Calculated properties

Q: What does PET-OMat-S (machine-learned potential) give for rhombohedral B4P2AsSb (R3m, rhombohedral)?
A: The bulk modulus is 130 GPa.